Formula; Case; Functional; Remark; Result
loss of one H atom from adsorbed CCHCHCHCHCC to the Mo(110) surface, leaving CCCHCHCHCC* and H*; -; harmonic transition-state theory on rev-vdW-DF2; this method missed its lab check on barriers; "log10 of the rate constant of the forward reaction in s⁻¹ at 200 °C 4.8; log10 of the rate constant of the forward reaction in s⁻¹ at 300 °C 6.3; log10 of the rate constant of the forward reaction in s⁻¹ at 400 °C 7.3; common logarithm of the rate constant of the back reaction in s⁻¹ per site, at 300 °C and unit coverages 3.2"
zircon (ZrSiO4); oxygen vacancy defect paired with an oxygen vacancy defect (Vac_O–Vac_O), most stable configuration of each charge state; DD-r2SCAN; not checked against measurements; "P_min (q = +4, EF at VBM), lowest principal value of the elastic dipole tensor Pij (P > 0 for expansion) 0.8 eV; middle of the three eigenvalues of the elastic dipole P, charge state q = +4, Fermi level pinned at the VBM, P > 0 for expansion 6.9 eV; maximum eigenvalue of the elastic dipole tensor Pij for q = +4 and EF = E_VBM (positive = expansive) 15.4 eV"
gaseous Co(allyl)(CO); name: (allyl)(carbonyl)cobalt; ωB97M-V without VV10//ωB97X-D3(BJ); not checked against measurements; mean static electronic polarizability volume α′ 12.8 Å3
loss of H⁻ from CHFI2 on gas-phase electron attachment to leave neutral CFI2; -; PBE0-D3(BJ)//ωB97X-D3(BJ); not checked against measurements; thermochemical reaction threshold ΔE(0 K) 3.25 eV